Compound, Space group, Case, Functional, Surface formation energy [J m⁻²]
Cr3Si-type Nb₃Sb, -, (2 1 0) face, r2SCAN, 2.16
Ca₂SnO₄, Pbam, (1 1 1) face, r2SCAN, 1.13